At the PET-OMAD-S (machine-learned potential) level, Mo2Al3 in I4/mmm (at 4.5 GPa) shows a mean atomic volume of 15 Å³/atom. At the rSCAN level, HfIrSi in Pnma shows a density of states N(E) averaged over approximately E_F ± 0.4 eV of 0.482 states/eV per atom.